First-principles data

Cd2SSe (R3m); DFT-PBEsol; volume 26.5 Å³ per atom